formula; space group; system; theory; remark; result
A15 Nb3Sn; Pm-3n; -; r2SCAN; -; DOS within ~0.4 eV of EF 1.096 states/eV per atom
Ru7IrSi8; Fmmm; neutral Ru-site vacancy (VRu) (site 3 of 3), 32-atom supercell, referenced to the pure elements; optB88-vdW; doubtful: it includes the strain energy of another functional's geometry; ΔEf 1.10 eV